{"compound": "amorphous oxide with a metal composition of In:Ga:Zn = 3:2:1", "system": "11 O atoms (those within 4 Å of the defect) at an O vacancy (charge +2; the missing O was bonded to 4 In; nearest metals In at 2.4 Å, In at 2.4 Å, In at 2.6 Å, In at 2.7 Å and Ga at 3.3 Å)", "method": "DFT (r2SCAN)", "remark": "not checked against measurements; a learned potential made the glass; includes a lasting rearrangement of the glass; without the cell's charged background, about 0.2 eV higher per unit of positive charge", "mean initial-state O 1s binding-energy shift (relative to the same atoms without the defect) [eV]": 0.06}
{"compound": "amorphous In-Ga-Zn oxide (In:Ga:Zn = 1:3:2)", "system": "11 O atoms (those within 4 Å of the defect) at interstitial H (charge -1; as H on metal; nearest metals In at 1.9 Å, Ga at 1.9 Å, Zn at 2.0 Å, Ga at 3.1 Å and Ga at 3.3 Å)", "method": "DFT (r2SCAN)", "remark": "not checked against measurements; a learned potential made the glass; usually not the lowest form at this charge; without the cell's charged background, about 0.2 eV higher per unit of positive charge", "mean initial-state O 1s binding-energy shift (relative to the same atoms without the defect) [eV]": -0.30}